AlN, (Y$_{\mathrm{Al}}$–V$_{\mathrm{N}}$) defect complex, charge 0, spin 1/2, about Cs symmetry, nucleus: N with 4 Al at 1.87 to 1.89 Å, 4.18 Å from the atom with the most spin, mean of 2 alike; DD-PBE0 on HSE06 geometries; a$_{iso}$(¹⁴N): 8.29 MHz; ¹⁴N anisotropic hyperfine constant b (A∥ = a + 2b): 1.09 MHz; ¹⁴N nuclear quadrupole coupling constant: -0.08 MHz; spin density integrated over the atom's Voronoi cell: 0.021 electrons
c-BN, (Si$_{\mathrm{B}}$–V$_{\mathrm{N}}$) defect complex, charge 0, spin 1, about C3v symmetry, nucleus: N with 3 B at 1.55 to 1.57 Å and 1 Si at 1.85 Å, 1.85 Å from the atom with the most spin, mean of 3 alike; DD-PBE0 on HSE06 geometries; a$_{iso}$(¹⁴N): 6.45 MHz; ¹⁴N anisotropic hyperfine constant b (A∥ = a + 2b): 1.02 MHz; ¹⁴N nuclear quadrupole coupling constant: -1.03 MHz; spin density integrated over the atom's Voronoi cell: 0.036 electrons
GaN, W$_{\mathrm{Ga}}$ defect, charge +1, spin 1, about C3v symmetry, nucleus: N with 4 Ga at 1.94 to 1.95 Å, 4.99 Å from the atom with the most spin, mean of 3 alike; r2SCAN on HSE06 geometries (remark: in a test radical the isotropic part was over 25% off the all-electron value); a$_{iso}$(¹⁴N): 1.23 MHz; ¹⁴N anisotropic hyperfine constant b (A∥ = a + 2b): 0.14 MHz
β-Si3N4 [P63/m], Al on Si's site next to Ti on Si's site, charge 0, spin 1/2, about C1 symmetry, nucleus: N with 2 Si at 1.77 Å and 1 Al at 1.90 Å, with the most spin; DD-PBE0 on HSE06 geometries; a$_{iso}$(¹⁴N): 24.1 MHz; ¹⁴N anisotropic hyperfine constant b (A∥ = a + 2b): 34.3 MHz; ¹⁴N nuclear quadrupole coupling constant: 3.99 MHz; spin density integrated over the atom's Voronoi cell: 0.691 electrons
hexagonal La$_2$O$_3$ [P$\bar{3}$m1], (N$_{\mathrm{O}}$–Si$_{\mathrm{La}}$) defect complex, charge -1, spin 1/2, on the O site with 4 La at a mean 2.39 Å, about C1 symmetry, nucleus: N with 1 Si at 1.70 Å and 3 La at 2.50 to 2.58 Å, part of the defect, 4.24 Å from the atom with the most spin; DD-PBE0 on HSE06 geometries (remark: this charge is never the stable one; the cell is far too small for this state); a$_{iso}$(¹⁴N): 0.42 MHz; ¹⁴N anisotropic hyperfine constant b (A∥ = a + 2b): 0.05 MHz; ¹⁴N nuclear quadrupole coupling constant: 0.80 MHz; spin density integrated over the atom's Voronoi cell: 0.001 electrons
cubic Y$_2$O$_3$ [Ia$\bar{3}$], (Hf$_{\mathrm{Y}}$–N$_{\mathrm{O}}$) defect complex, charge -1, spin 1/2, on the Y site with 6 O at a mean 2.28 Å, about C1 symmetry, nucleus: N with 1 Hf at 2.03 Å and 3 Y at 2.31 to 2.34 Å, part of the defect, 5.4 Å from the atom with the most spin; r2SCAN on HSE06 geometries (remark: in a test radical the isotropic part was over 25% off the all-electron value); a$_{iso}$(¹⁴N): 0.20 MHz; ¹⁴N anisotropic hyperfine constant b (A∥ = a + 2b): 0.03 MHz
rutile GeO2 [P42/mnm], N on O's site next to N on O's site, charge -1, spin 1/2, about C1 symmetry, nucleus: N with 3 Ge at 1.90 to 1.92 Å, part of the defect and with the most spin; r2SCAN on HSE06 geometries (remark: in a test radical the isotropic part was over 25% off the all-electron value); a$_{iso}$(¹⁴N): 54.8 MHz; ¹⁴N anisotropic hyperfine constant b (A∥ = a + 2b): 38.5 MHz
monoclinic ZrO2 [P21/c], Mg on Zr's site next to N on O's site, charge 0, spin 1/2, on the O site with 3 Zr at a mean 2.09 Å, about C1 symmetry, nucleus: N with 1 O at 1.37 Å, 2 Zr at 2.24 to 2.26 Å and 1 Mg at 2.39 Å, part of the defect and with the most spin; r2SCAN on HSE06 geometries (remark: in a test radical the isotropic part was over 25% off the all-electron value); a$_{iso}$(¹⁴N): 50.9 MHz; ¹⁴N anisotropic hyperfine constant b (A∥ = a + 2b): 36.4 MHz
rutile SnO2 [P42/mnm], N on O's site next to Zn on Sn's site, charge -2, spin 1/2, about C2v symmetry, nucleus: N with 1 Zn at 2.06 Å and 2 Sn at 2.08 Å, part of the defect and with the most spin; r2SCAN on HSE06 geometries (remark: in a test radical the isotropic part was over 25% off the all-electron value); a$_{iso}$(¹⁴N): 55.6 MHz; ¹⁴N anisotropic hyperfine constant b (A∥ = a + 2b): 41.3 MHz